With r2SCAN + Landauer transport, we obtain for interstitial F at the Σ7 (321)[-111] symmetric tilt grain boundary in CsCl-type NiAl (3.26 solute atoms per nm²) (remark: this method missed its lab check on pure metals' clean boundaries; the solute changed the boundary's structure; may not be converged) a ΔRA relative to the clean boundary of 0.239 fΩ m², a resistance-area product of 0.979 fΩ m², a mean electron reflection probability of 50.6 % and a ballistic Landauer conductance per unit area of 0.5169 ×10¹⁵ S/m².
With r2SCAN + Landauer transport, we obtain for substitutional Ta on the Al site at the Σ5(310)[001] symmetric tilt grain boundary of CsCl-type RuAl (areal solute density 1.18 atoms/nm²) (remark: this method missed its lab check on pure metals' clean boundaries; the solute hardly binds there; the solute's site lies off the boundary plane; may not be converged) a ΔRA relative to the clean boundary of 0.030 fΩ m², a resistance-area product of 2.42 fΩ m², a mean electron reflection probability of 76.0 % and a ballistic Landauer conductance per unit area of 0.3137 ×10¹⁵ S/m².